Computed values

amorphous SiO2 with 4.1 OH per nm², reaction O-H* + Mo(NMe2)4 → O-Mo(NMe2)3* + HNMe2 (Mo(NMe2)4 = tetrakis(dimethylamido)molybdenum), 1.45 nm² cell | r²SCAN+rVV10 (remark: one patch of a glass that a learned potential made; the slab has a lower form) | length of the new Mo-O bond in the product 1.97 Å
amorphous InGaZnO4 film surface with an areal OH density of 6.9/nm², reaction MoO2Cl2 → MoO2Cl* + Cl*, 1.16 nm² supercell | r²SCAN+rVV10 (remark: one patch of a glass that a learned potential made; the slab has a lower form) | length of the new Mo-O bond in the product 1.85 Å | length of the new Cl-Ga bond in the product 2.18 Å
amorphous Ta2O5 film surface with an areal OH density of 4.7/nm², reaction O-H* + MoOCl4 → O-MoOCl3* + HCl, 1.27 nm² supercell | r²SCAN+rVV10 (remark: one patch of a glass that a learned potential made; other bonds change too; the slab has a lower form) | length of the new Mo-O bond in the product 1.77 Å
O-terminated TiN(111) with 1 ML O on the sites of the next N layer and H on 1/3 of the O atoms, reaction O-H* + Mo(MeCp)(CO)2(NO) → O-Mo(CO)2(NO)* + MeCpH (Mo(MeCp)(CO)2(NO) = dicarbonyl(methylcyclopentadienyl)(nitrosyl)molybdenum), 0.93 nm² supercell | r²SCAN+rVV10 | length of the new Mo-O bond in the product 2.27 Å